tetragonal Cd₄SSe₂Te [P4/mmm] | WC | N(E) within ~0.2 eV of EF: 0.241 states/eV per atom